Computed values

PET-OMAD-S (machine-learned potential) predicts that Pb6Se5Te (P-3m1) (remark: without LO-TO splitting) has a highest-frequency Γ mode without LO–TO splitting of 145 cm⁻¹.

PET-OMat-S (machine-learned potential) predicts that W2RuPt9 (P4/mmm) has a minimum optical phonon frequency ω_min at the Γ point (imaginary modes negative) of 56.27 cm⁻¹.